Simulation summary

* BaSr2CaAg [P4/mmm]: DFT (r2SCAN) plasma frequency 2.63 eV, rms band velocity at the Fermi level 4.14 ×10⁵ m/s, electrical resistivity times electron MFP 31.6 ×10⁻¹⁶ Ω m², minimum plasma frequency 2.61 eV, ħω_p (max) 2.65 eV, ρλ product along the best axis 31.5 ×10⁻¹⁶ Ω m²
* CaYRh4Sn2 [P-6m2]: DFT (r2SCAN) plasma frequency 3.92 eV, rms band velocity at the Fermi level 4.32 ×10⁵ m/s, electrical resistivity times electron MFP 15.5 ×10⁻¹⁶ Ω m², minimum plasma frequency 2.08 eV, ħω_p (max) 4.57 eV, ρλ product along the best axis 11.9 ×10⁻¹⁶ Ω m²
* Ag3NpSe4 [C2/m]: DFT (r2SCAN) atomic volume 23 A^3/atom
* BaCaPa2O7 [I-4m2]: DFT (r2SCAN) atomic volume 18 A^3/atom